{"formula": "WMo3Se4Te4", "sg": "Cm", "case": "two-dimensional structure, thickness 1 layer", "xc": "r2SCAN+D3(BJ)-ATM", "harmonic mean of the directional hole effective masses [m₀]": 0.686}
{"formula": "L12 TaIr3", "case": "(311) face, film 4.7 angstroms in thickness", "xc": "DFT-r2SCAN", "surface energy γ [J/m2]": 3.32}
{"formula": "iron cobalt boride (Fe5Co3B8)", "sg": "Pm", "case": "neutral Fe-site vacancy (VFe) (site 3 of 5), 32-atom host supercell, chemical potentials taken from the elemental phases", "xc": "DFT-PBEsol", "ΔEf [eV]": 1.84}
{"formula": "zincblende zinc oxide", "case": "Hf on the Zn site (HfZn), substitution level 1/16", "xc": "DFT-HSE06", "remark": "doubtful: the moment doesn't fit the electron count, so bands are partly filled on this k-mesh", "calculated widest band gap in the vicinity of the Fermi level [eV]": 1.747, "calculated electronic gap between occupied and empty levels [eV]": 0.000, "cell spin magnetic moment [μ_B]": 1.25, "largest local spin magnetic moment μ_spin [μ_B]": 0.028, "experimental value": "undoped ZnO (zinc blende, F-43m): band gap 3.27 eV"}